formula & symmetry & measured & method & remark & spin moment of Tb [μB] \\
\hline
hcp Tb & P63/mmc & ordered moment 9.5 μB (hcp, for Tb, neutron diffraction) & MS2 & 4f moments left out & 0.00 \\